TlSnGaF₆ (P3, trigonal)
functional: DFT-LDA
cell volume per atom: 14.1 Å³ per atom

HfNb₂Te₆ (P3̄1m, trigonal)
functional: vdW-DF-cx
N(E) within ~0.4 eV of EF: 0.595 states/eV per atom
highest Γ-point phonon frequency of the simulation cell: 233.5 1/cm
ΔE_mix vs. P3̄m1 HfTe₂ and P3̄m1 NbTe₂: 18.9 meV/atom

VMoSi₃Ge (Cm, monoclinic), +3% biaxial strain in the (100) plane
functional: GGA-PBEsol
lowest zone-centre optic mode frequency (negative when imaginary): 166.0 1/cm

La₂LuScO₆ (P6̄m2, hexagonal)
functional: r²SCAN+D3(BJ)-ATM
CBM effective mass: 0.54 mₑ